Simulation summary

We ran HSE06 on C on Si's site with added F near the interface of nitrided SiO2 on the polar faces of 4H-SiC (nitrided SiO$_{2}$/4H-SiC interface 1 (Si face, (0001)), 5.8 Å into the 4H-SiC) (remark: one site in one model; shallow levels aren't counted) and found that its stable charge state in the p-type limit (E$_{F}$ at the top of the 4H-SiC valence band) is 1 e and its q(E$_{F}$ = E$_{C}$), 4H-SiC is -1 e.